At the HSE06 on r2SCAN geometries level, the recoil ejection of HfF from the surface of reconstructed m-HfO2(001) (initially bare) with 8.5 per nm² of O→2 F substitutions (outward normal recoil direction for the entire HfF unit, held by 1 Hf-O and 5 Hf-F bonds to the surface, Hf 1.57 Å below the uppermost atom, 1.06 nm² slab at 0 K) (remark: not checked against measurements) shows an unrelaxed removal energy of neutral HfF (all atoms fixed) of 21.92 eV. According to r2SCAN, an O atom (bonded to 3 In and 1 Zn; 3.11 Å from the defect) at an O vacancy (charge 0; the missing O was bonded to 2 In and 1 Ga; nearest metals In at 1.7 Å, Ga at 1.8 Å, In at 2.6 Å, Zn at 3.7 Å and Ga at 3.8 Å) in amorphous In-Ga-Zn-O (In:Ga:Zn = 10:1:1) (remark: such values missed their lab check; a learned potential made the glass; the sign means little, as η is near 1) has a C_Q (e²qQ/h) of ¹⁷O of 2.74 MHz and a quadrupolar asymmetry of 0.97. At the rev-vdW-DF2 level, N* on Ru(0001) with 5.9 pre-adsorbed CH3* per nm² (supercell area of 1.02 nm²) shows a smallest bond length between N of the adsorbate and Ru of the surface of 1.90 Å. At the LAK on r2SCAN geometries level, a Zn atom (bonded to 4 O; 3.51 Å from the defect) at interstitial H (charge +1; as a hydroxyl; nearest metals Zn at 2.3 Å, Zn at 2.4 Å, Zn at 2.5 Å, Zn at 2.5 Å and Zn at 2.8 Å) in amorphous indium zinc oxide with an atomic In:Zn ratio of 1:5 (remark: such values missed their lab check; a learned potential made the glass) shows an electric quadrupole interaction constant C_Q(⁶⁷Zn) of 38.7 MHz.